DFT results

HSE06 ΔSCF on r²SCAN geometries run on amorphous Ga-Zn oxide (Ga:Zn = 1:5), O atom (of those within 4 Å) whose 1s level changes most at an O vacancy holding one H (charge +1) (remark: not checked against measurements; a learned potential made the glass; without the cell's charged background, about 0.2 eV higher per unit of positive charge; some sites include a lasting rearrangement of the glass) finished: average O 1s binding energy shift of 6 sites with respect to the O average in the defect-free film = 0.18 eV, O 1s BE shift vs. the defect-free film's O mean (lowest of 6 sites) = -0.53 eV, O 1s chemical shift with respect to the average O 1s binding energy in the defect-free film, highest of 6 sites = 0.86 eV
r²SCAN ΔSCF run on amorphous InGaZnO4 of low density (5.24 g/cm³), O atom (of a hydroxyl; neighbours Zn at 1.96 Å (which has 3 O), Zn at 2.16 Å (5 O), In at 2.22 Å (3 O); H at 0.984 Å; 0.98 Å from the defect) at interstitial H (charge -1; as a hydroxyl; nearest metals Zn at 2.3 Å, Zn at 2.6 Å, In at 2.9 Å, In at 3.0 Å and In at 3.3 Å) (remark: a learned potential made the glass; metals trap two of the electrons, and in HSE06 such forms are almost never as stable as charge +1; without the cell's charged background, about 0.2 eV higher per unit of positive charge) finished: EB(O 1s) − ⟨EB(O 1s, defect-free film)⟩ = 1.54 eV
HSE06 ΔSCF run on all-amorphous Al2O3-on-In3GaZn2O8 stack, O atom (bonded to 1 H at 0.98 Å, 1 Al at 1.97 Å and 1 In at 2.06 Å; bonded to the added H; 2.0 Å into the amorphous In3GaZn2O8 from the interface) at an O vacancy with added H (charge +3; 2.2 Å into the amorphous In3GaZn2O8 from the interface) in a stack (remark: atoms' shifts narrowly missed their lab check; one small model of the interface; includes a wider rearrangement of the stack; atoms move off their sites; the passivant doesn't stay bonded at the defect) finished: EB(O 1s, with defect) − EB(O 1s, same atom without defect) = 2.79 eV
LAK ΔSCF on r²SCAN geometries run on amorphous mixed oxide of indium, gallium and zinc in the atomic proportions 3:2:1, O atom (neighbours Ga at 1.84 Å (which has 4 O), Zn at 2.14 Å (6 O), In at 2.27 Å (5 O), In at 2.31 Å (6 O); 3.29 Å from the defect) at an O vacancy (charge +2; the missing O was bonded to 2 In, 1 Ga and 1 Zn; nearest metals Zn at 2.5 Å, In at 2.8 Å, Ga at 2.8 Å, In at 3.3 Å and In at 3.5 Å) (remark: not checked against measurements; a learned potential made the glass; includes a lasting rearrangement of the glass; without the cell's charged background, about 0.2 eV higher per unit of positive charge) finished: EB(O 1s) − ⟨EB(O 1s, defect-free film)⟩ = 0.21 eV
PBEsol ΔSCF on HSE06 geometries run on HfO2 on Ge(001), O atom (bonded to 1 Ge at 1.73 Å and 2 Hf at 2.11 to 2.37 Å; 1.1 Å into the amorphous HfO2 from the interface) in a stack (remark: atoms' shifts narrowly missed their lab check; one small model of the interface) finished: O 1s core-electron binding energy shift (ΔCEBE), with the a-HfO2 interior average set to zero = 0.07 eV, O 1s binding energy shift without final-state screening, measured from the average line inside the amorphous HfO2 = 0.34 eV, total minus initial-state O 1s core-level shift (both relative to the mean line inside the amorphous HfO2) = -0.27 eV
HSE06 ΔSCF run on orthorhombic Hf0.5Zr0.5O2(100) on amorphous SiO2, O atom (bonded to 1 Si at 1.62 Å and 1 Zr at 2.06 Å with an angle of 120°; 2.5 Å from the defect's centre; 0.5 Å into the amorphous SiO2 from the interface) at an O vacancy (charge 0; 1.8 Å into the orthorhombic Hf0.5Zr0.5O2 from the interface) in a stack (remark: atoms' shifts narrowly missed their lab check; one small model of the interface; the alloy is an ordered stand-in) finished: EB(O 1s, with defect) − EB(O 1s, same atom without defect) = -0.14 eV
r²SCAN ΔSCF on HSE06 geometries run on SiO2 film on the Si(001) substrate in model 4, O atom (bonded to 2 Si at 1.62 Å with an angle of 125°; 7.5 Å into the amorphous SiO2 from the interface) in a stack (remark: atoms' shifts narrowly missed their lab check; one small model of the interface) finished: O 1s core-electron binding energy shift (ΔCEBE), with the a-SiO2 interior average set to zero = -0.01 eV
LAK ΔSCF on r²SCAN geometries run on amorphous mixed oxide of indium, gallium and zinc in the atomic proportions 4:2:3, O atom (neighbours Ga at 1.96 Å (which has 5 O), Ga at 2.10 Å (5 O), In at 2.22 Å (6 O)), undefected host, quenched structure no. 1 (remark: not checked against measurements; a learned potential made the glass) finished: EB(O 1s) − ⟨EB(O 1s, defect-free film)⟩ = -0.35 eV
PBEsol ΔSCF on HSE06 geometries run on amorphous SiO2 with an amorphous HfO2 overlayer (model #2), O atom (bonded to 1 Si at 1.65 Å and 2 Hf at 2.01 to 2.28 Å; 0.5 Å into the amorphous HfO2 from the interface) in a stack (remark: atoms' shifts narrowly missed their lab check; one small model of the interface) finished: O 1s core-electron binding energy shift (ΔCEBE), with the a-HfO2 interior average set to zero = 1.22 eV, O 1s binding energy shift without final-state screening, measured from the average line inside the amorphous HfO2 = 0.50 eV, total minus initial-state O 1s core-level shift (both relative to the mean line inside the amorphous HfO2) = 0.72 eV
LAK ΔSCF on r²SCAN geometries run on amorphous indium-zinc oxide (1:3 In:Zn), O atom (of those within 4 Å) whose 1s level changes most at an O vacancy holding two H (charge 0) (remark: not checked against measurements; a learned potential made the glass; some sites include a lasting rearrangement of the glass) finished: average O 1s binding energy shift of 4 sites with respect to the O average in the defect-free film = -0.16 eV, O 1s BE shift vs. the defect-free film's O mean (lowest of 4 sites) = -0.43 eV, O 1s chemical shift with respect to the average O 1s binding energy in the defect-free film, highest of 4 sites = 0.07 eV, 1σ spread of the O 1s core-level binding-energy shift over 4 sites = 0.25 eV
RPBE ΔSCF on r²SCAN+rVV10 geometries run on NiSi(010) (clean surface, Pnma indexing, b = shortest axis), O atom (bonded to Ru, and to Ni of the surface) of intact adsorbed RuO4, coverage 0.89 × 10¹⁴ cm⁻² (remark: not checked against measurements; the thin slab distorts; the surface is metastable, as it has a lower form; partly dissociated, with a bond stretched by over 18%; at best metastable, as a reacted form is lower) finished: ΔBE(O 1s) vs. O bonded to Ru in RuO4(g) (adsorbate-free surface work function Φ added) = -5.37 eV
r²SCAN ΔSCF run on monoclinic ZrO2, H_i-N_O pair, charge 0, on the O site with 3 Zr at 2.05 to 2.16 Å, atom: O with 4 Zr at 2.13 to 2.28 Å and 1 N at 2.60 Å, 2.6 Å from the defect (remark: such values missed their lab check) finished: O 1s core-level shift relative to the same site in the perfect crystal = -0.14 eV, O 1s XPS chemical shift vs. the mean of all oxygen sites in the defect-free crystal = 0.09 eV, initial-state contribution to the O 1s core-level shift relative to the same site in the perfect crystal = -0.10 eV, ΔEB(O 1s) due to final-state effects (vs. the same site in the pristine host) = -0.04 eV
r²SCAN ΔSCF on HSE06 geometries run on La-doped HfO2/SiO2 dielectric stack on the (001) surface of silicon, O atom (bonded to 2 Si at 1.65 to 1.66 Å with an angle of 140°; 1.7 Å from the defect's centre; at the Si/SiO2 interface at the channel's lower face) at a Si dangling bond (backed by two Si and one O) (charge 0; spin moment 1 μB; 0.4 Å into the Si from the Si/SiO2 interface at the channel's lower face) in a stack (remark: atoms' shifts narrowly missed their lab check; one small model of the interface; the mean of any spin-split line) finished: EB(O 1s, with defect) − EB(O 1s, same atom without defect) = -0.08 eV
r²SCAN ΔSCF on r²SCAN+rVV10 geometries run on bare Si(100) in the p(2×2) buckled-dimer reconstruction, O atom (in Cl2MoO; bonded to Mo, and to Si of the surface) of reacted MoOCl4 (split into Cl2MoO (on Si) and 2 × Cl (on Si)), coverage 0.85 × 10¹⁴ cm⁻² (remark: not checked against measurements; other products may be lower; less sure, as electrons probably drifted into a level that the hole pulls down) finished: O 1s XPS chemical shift referenced to the O atom bonded to Mo in the free MoOCl4 molecule = -2.70 eV, O 1s core-level shift minus its initial-state part, relative to O bonded to Mo in gas-phase MoOCl4 = -1.62 eV
r²SCAN ΔSCF run on (010)-oriented monoclinic HfO2 between two (001)-oriented TiN electrodes, O atom (bonded to 3 Hf at 2.08 to 2.12 Å; 3.1 Å from the defect's centre; 4.3 Å into the monoclinic HfO2(010) from the electrode's outer plane) at N on O's site (4.3 Å into the monoclinic HfO2(010) from the electrode's outer plane) in a stack (remark: atoms' shifts narrowly missed their lab check; one small model of the interface; the stack has a lower, rebuilt form; includes a wider rearrangement of the stack; the shift's zero is unsure by a few tenths of an eV) finished: ΔEB(O 1s) with respect to the mean EB 3 to 5.5 Å from the metal in monoclinic HfO2(010) without the defect = 0.40 eV
HSE06 ΔSCF on r²SCAN geometries run on alpha-Al2O3 [R-3c], vacancy of O, charge 0, atom: O with 4 Al at 1.86 to 1.96 Å, 2.5 Å from the defect (remark: such values missed their lab check) finished: O 1s core-level shift relative to the perfect crystal = -0.01 eV